Calculated properties

[r2SCAN+rVV10] perovskite CaTiO3 with 2 Y substituting for Ti and 1 O vacancy per 8 formula units, stress-free P1 cell, most stable ordering found, pseudocubic frame with a ≤ b ≤ c (remark: this method missed its lab check; the cell is polar, so this may be a frozen ferroelectric's response): soft-mode frequency ωs in the a direction = 132 cm^-1, frequency of the b-polarised soft phonon = 108 cm^-1, wavenumber of the soft transverse optical phonon polarised along c = 83 cm^-1, relative weight of the soft mode in the phonon part of the permittivity (E ∥ a) = 0.15, relative contribution of the soft mode to the lattice dielectric constant along b = 0.06, fraction of the c-axis ionic permittivity due to the soft mode = 0.06
[DFT-LDA] perovskite cell of 8 SrTiO3 units with 1 of its strontium atoms replaced by cadmium, stress-free P-4m2 crystal, a ≤ b ≤ c along the pseudocubic cell edges (remark: the same calculation in r2SCAN+rVV10 missed its lab check; functionals disagree on whether it's polar; omits the quantum motion that keeps real SrTiO3 non-polar): soft-mode frequency ωs in the a direction = 45 cm^-1, frequency of the b-polarised soft phonon = 45 cm^-1, wavenumber of the soft transverse optical phonon polarised along c = 77 cm^-1, relative weight of the soft mode in the phonon part of the permittivity (E ∥ a) = 0.95, relative contribution of the soft mode to the lattice dielectric constant along b = 0.95, fraction of the c-axis ionic permittivity due to the soft mode = 0.60
[GGA-PBEsol] perovskite SrTiO3 with 1 Ba for Sr in 4 formula units, (001) film clamped to the lattice of LaNiO3, space group Cmm2, pseudocubic axes a ≤ b (remark: the same calculation in r2SCAN+rVV10 missed its lab check; for one orientation of the dopants; the cell is polar, so this may be a frozen ferroelectric's response; r2SCAN+rVV10 missed a lab check of how strain shifts anatase's soft mode; omits the quantum motion that keeps real SrTiO3 non-polar): soft-mode frequency ωs in the a direction = 167 cm^-1, frequency of the b-polarised soft phonon = 76 cm^-1, wavenumber of the soft transverse optical phonon polarised along c = 88 cm^-1, relative weight of the soft mode in the phonon part of the permittivity (E ∥ a) = 0.10, relative contribution of the soft mode to the lattice dielectric constant along b = 0.30, fraction of the c-axis ionic permittivity due to the soft mode = 0.37
[r2SCAN+rVV10] rutile TiO2 codoped with 1 Al_Ti and 1 Ta_Ti per 8 f.u., most stable configuration found, (101)-oriented film pseudomorphic on MoO2, P1 symmetry, axes of the ideal rutile cell (remark: this method missed its lab check; for one orientation of the dopants; the cell is polar, so this may be a frozen ferroelectric's response; r2SCAN+rVV10 missed a lab check of how strain shifts anatase's soft mode; undoped rutile TiO2 comes out much too soft): soft-mode frequency ωs in the a direction = 33 cm^-1, frequency of the b-polarised soft phonon = 33 cm^-1, wavenumber of the soft transverse optical phonon polarised along c = 113 cm^-1, relative weight of the soft mode in the phonon part of the permittivity (E ∥ a) = 0.55, relative contribution of the soft mode to the lattice dielectric constant along b = 0.41, fraction of the c-axis ionic permittivity due to the soft mode = 0.12
[r2SCAN+rVV10] periodic (101) heterostructure of rutile-structured TiO2 and ZrO2, 2 + 1 cation layers per period, relaxed at zero stress, P21/c, referred to the ideal rutile unit cell axes (remark: this method missed its lab check; the rutile cell can't hold a distortion that may lower it; undoped rutile TiO2 comes out much too soft): soft-mode frequency ωs in the a direction = 172 cm^-1, frequency of the b-polarised soft phonon = 64 cm^-1, wavenumber of the soft transverse optical phonon polarised along c = 78 cm^-1, relative weight of the soft mode in the phonon part of the permittivity (E ∥ a) = 0.63, relative contribution of the soft mode to the lattice dielectric constant along b = 0.28, fraction of the c-axis ionic permittivity due to the soft mode = 0.35
[GGA-PBEsol] Sr3Zr2O7 in the Ruddlesden-Popper structure, (001) film at -2% biaxial strain, space group Cmc21, the ideal Ruddlesden-Popper cell's axes a ≤ b (remark: the same calculation in r2SCAN+rVV10 missed its lab check; r2SCAN+rVV10 missed a lab check of how strain shifts anatase's soft mode): soft-mode frequency ωs in the a direction = 140 cm^-1, frequency of the b-polarised soft phonon = 140 cm^-1, wavenumber of the soft transverse optical phonon polarised along c = 188 cm^-1, relative weight of the soft mode in the phonon part of the permittivity (E ∥ a) = 0.13, relative contribution of the soft mode to the lattice dielectric constant along b = 0.13, fraction of the c-axis ionic permittivity due to the soft mode = 0.17
[DFT-LDA] anatase TiO2:Al,Li (2 Al replacing Ti, 2 interstitial Li, 8-formula-unit cell), space group P-4m2, lowest-energy configuration sampled, fully relaxed at zero pressure, a ≤ b in the parent anatase frame (remark: the same calculation in r2SCAN+rVV10 missed its lab check): soft-mode frequency ωs in the a direction = 81 cm^-1, frequency of the b-polarised soft phonon = 81 cm^-1, wavenumber of the soft transverse optical phonon polarised along c = 166 cm^-1, relative weight of the soft mode in the phonon part of the permittivity (E ∥ a) = 0.22, relative contribution of the soft mode to the lattice dielectric constant along b = 0.22, fraction of the c-axis ionic permittivity due to the soft mode = 0.42
[r2SCAN+rVV10] perovskite phase of SrTiO3, (111) film clamped to the lattice of SrMoO3, space group Cc, pseudocubic axes a ≤ b ≤ c (remark: this method missed its lab check; functionals give different space groups; the cell is polar, so this may be a frozen ferroelectric's response; r2SCAN+rVV10 missed a lab check of how strain shifts anatase's soft mode; omits the quantum motion that keeps real SrTiO3 non-polar): soft-mode frequency ωs in the a direction = 45 cm^-1, frequency of the b-polarised soft phonon = 44 cm^-1, wavenumber of the soft transverse optical phonon polarised along c = 44 cm^-1, relative weight of the soft mode in the phonon part of the permittivity (E ∥ a) = 0.14, relative contribution of the soft mode to the lattice dielectric constant along b = 0.32, fraction of the c-axis ionic permittivity due to the soft mode = 0.33
[DFT-LDA] TiO2 crystallized in the anatase phase, film orientation: (100), biaxial strain: 0%, space group: I41/amd, axes: ideal anatase cell (remark: the same calculation in r2SCAN+rVV10 missed its lab check; r2SCAN+rVV10 missed a lab check of how strain shifts anatase's soft mode): soft-mode frequency ωs in the a direction = 240 cm^-1, frequency of the b-polarised soft phonon = 240 cm^-1, wavenumber of the soft transverse optical phonon polarised along c = 347 cm^-1, relative weight of the soft mode in the phonon part of the permittivity (E ∥ a) = 0.76, relative contribution of the soft mode to the lattice dielectric constant along b = 0.76, fraction of the c-axis ionic permittivity due to the soft mode = 1
[GGA-PBEsol] rutile-phase TiO2 containing 2 Al in place of Ti and 1 vacant O site per 16 formula units, (110) epilayer, +2% biaxial strain, most stable atomic arrangement identified, sp. gr. Cm, ideal rutile crystal axes chosen so that a ≤ b (remark: the same calculation in r2SCAN+rVV10 missed its lab check; the rutile cell can't hold a distortion that may lower it; for one orientation of the dopants; the cell is polar, so this may be a frozen ferroelectric's response; r2SCAN+rVV10 missed a lab check of how strain shifts anatase's soft mode; undoped rutile TiO2 comes out much too soft): soft-mode frequency ωs in the a direction = 37 cm^-1, frequency of the b-polarised soft phonon = 37 cm^-1, wavenumber of the soft transverse optical phonon polarised along c = 90 cm^-1, relative weight of the soft mode in the phonon part of the permittivity (E ∥ a) = 0.79, relative contribution of the soft mode to the lattice dielectric constant along b = 0.79, fraction of the c-axis ionic permittivity due to the soft mode = 0.58
[DFT-LDA] superlattice of alternating (110) layers of perovskite SrTiO3 and SrHfO3, 1/1 periodicity in cation planes, mechanically free, P21 space group, pseudocubic axes chosen so that a ≤ b (remark: the same calculation in r2SCAN+rVV10 missed its lab check; the cell is polar, so this may be a frozen ferroelectric's response; omits the quantum motion that keeps real SrTiO3 non-polar): soft-mode frequency ωs in the a direction = 101 cm^-1, frequency of the b-polarised soft phonon = 141 cm^-1, wavenumber of the soft transverse optical phonon polarised along c = 137 cm^-1, relative weight of the soft mode in the phonon part of the permittivity (E ∥ a) = 0.10, relative contribution of the soft mode to the lattice dielectric constant along b = 0.11, fraction of the c-axis ionic permittivity due to the soft mode = 0.15
[r2SCAN+rVV10] perovskite phase of CaHfO3, biaxially strained (001) film, ε = +3%, space group P21/m, pseudo-cubic frame with a ≤ b (remark: this method missed its lab check; r2SCAN+rVV10 missed a lab check of how strain shifts anatase's soft mode): soft-mode frequency ωs in the a direction = 101 cm^-1, frequency of the b-polarised soft phonon = 69 cm^-1, wavenumber of the soft transverse optical phonon polarised along c = 163 cm^-1, relative weight of the soft mode in the phonon part of the permittivity (E ∥ a) = 0.35, relative contribution of the soft mode to the lattice dielectric constant along b = 0.66, fraction of the c-axis ionic permittivity due to the soft mode = 0.14